Calculated properties

Formula & Symmetry & Case & Method & Remark & Result \\
\hline
Mn6CN2 & P-31m & at 10 GPa & r2SCAN & doubtful & elastic constant C$_{44}$ 130.9 GPa; Voigt-Reuss-Hill Poisson ratio ν$_{VRH}$ 0.286; longitudinal wave speed c$_{L}$ in a polycrystal 7.410 km s⁻¹; polycrystalline transverse sound velocity 4.058 km s⁻¹; Θ$_{D}$ (elastic) 634.3 K \\
ZnMgSe$_{2}$ & Pmn2$_{1}$, No. 31 & - & r2SCAN & - & average volume per atom 24.4 Å³/atom \\
Si2H12B2N2 & P21/c & - & G0W0+BSE & - & binding energy of the first direct exciton 1.050 eV; lowest bright exciton energy 5.759 eV; n(589 nm) with excitonic effects 1.743 \\
MgCdSTe & I-4m2, No. 119 & external pressure of 2 GPa & PBEsol & - & density of states within about 0.2 eV of the Fermi energy 0.109 states/eV per atom \\
Li$_{3}$PSe$_{4}$ (lithium tetraselenophosphate) & Pmn2$_{1}$, No. 31 & -1.6% biaxial strain parallel to (010) & r²SCAN+D3(BJ) & doubtful & hole conductivity effective mass (directional harmonic mean) 1.290 mₑ \\
Sn$_{3}$Mg$_{3}$Se$_{2}$Te$_{4}$ & C2/m, No. 12 & under uniaxial strain of +2% in the [001] direction & HSE06 & - & largest Te–ligand distance in the first coordination shell 3.303 Å \\
PtTiHfS$_{6}$ & Cm, No. 8 & - & r²SCAN+rVV10 & - & computed band-gap energy 0.95 eV \\
AgSc$_{3}$CdMg & I4/mmm, No. 139 & - & PET-MAD-S 1.6 (machine-learned potential) & - & average volume per atom 21.4 Å³/atom \\
GaB$_{2}$N$_{2}$As & Fmm2, No. 42 & - & r²SCAN+rVV10 & - & average volume per atom 12.3 Å³/atom \\
LuBaTe$_{2}$F & P4/mmm, No. 123 & - & PBEsol & - & elastic constant C$_{33}$ 144.0 GPa; elastic constant C$_{44}$ 18.37 GPa; Voigt-Reuss-Hill Poisson ratio ν$_{VRH}$ 0.261; longitudinal wave speed c$_{L}$ in a polycrystal 3.750 km s⁻¹; polycrystalline transverse sound velocity 2.133 km s⁻¹; Θ$_{D}$ (elastic) 228.1 K \\
CaSnO3 & R-3 & +1.5% shear strain between [0001] and [1-100] & LMBJ & - & conduction-band effective mass 0.54 mₑ \\
CdCN$_{2}$ (cadmium cyanamide) & I-42d, No. 122 & - & PBEsol & without LO-TO splitting & highest optical phonon frequency at Γ 2086 1/cm \\
In$_{4}$AgAuNi$_{2}$ & P2/m, No. 10 & - & PET-OMat-S (machine-learned potential) & - & bulk modulus K 70 GPa \\
CrCaF$_{6}$ & R-3, No. 148 & - & PBEsol & - & heat of formation -3.04 eV/atom \\
Ca2CdAsBi & Cmc21 & - & PBEsol & - & average volume per atom 27.1 Å³/atom \\
B3 aluminum phosphide & - & - & SCAN & - & average volume per atom 20.4 Å³/atom \\
Al$_{4}$Ga$_{4}$P$_{5}$As$_{3}$ & Pmm2, No. 25 & - & HSE06 & - & photon energy at which the absorption coefficient reaches 10 μm⁻¹ 3.366 eV; 589 nm reflectivity 26.94 %; refractive index at 589 nm 3.158; k at 589 nm 0.001; refractive index at 193 nm 2.065; k at 193 nm 2.939 \\
SnGeSeTe & Pmmm, No. 47 & - & PBEsol & without LO-TO splitting & highest optical phonon frequency at Γ 139 1/cm \\
Hf2TiSiC4 & P3m1 & P3m1 order with 30% unlike pairs & PBEsol & - & heat of formation -0.15 eV/atom \\
CdZn2SeTe2 & P3m1 & -0.75% uniaxial strain along [11-20] & Stillinger-Weber (force field) & - & average volume per atom 27.9 Å³/atom \\
AgAu$_{2}$Y$_{3}$Cd$_{2}$Mg & Amm2, No. 38 & Amm2-ordered, unlike-pair fraction 33% & PET-MAD-S 1.6 (machine-learned potential) & - & energy measured from that of the Amm2 ordering with an unlike-pair fraction of 67% 5.590 meV/atom \\
O1-NiO2 & P-3m1 & +1.6% uniaxial strain along [1-100] & r²SCAN+D3(BJ) & doubtful & hole conductivity effective mass (directional harmonic mean) 3.212 mₑ \\
GaW$_{2}$C & R3m, No. 160 & - & HSE06 & - & average volume per atom 13.1 Å³/atom \\
Al$_{5}$GaP$_{5}$As & P3m1, No. 156 & -3.6% equibiaxial strain in (0001), other strain components zero & PBEsol & - & computed minimum vertical band gap 1.897 eV \\